DFT results

LaAsO3 in R3m | hybrid DFT (HSE06) | computed band gap: 5.31 eV
YAg2F6 in Immm | hybrid DFT (HSE06) | computed band gap: 0.00 eV
K3NaIrO6 in R-3c | hybrid DFT (HSE06) | computed band gap: 1.30 eV
HfFeIrIn in F-43m | hybrid DFT (HSE06) | computed band gap: 0.00 eV
K2Pd3US6 in Fmmm | hybrid DFT (HSE06) | computed band gap: 1.56 eV
CaFeP2O7 in P21/c | r2SCAN+U | computed band gap: 3.43 eV
Ba8Sb3AsBr4 in R-3m | r2SCAN+rVV10 | computed band gap: 1.09 eV
KZnNpS3 in Cmcm | hybrid DFT (HSE06) | computed band gap: 1.69 eV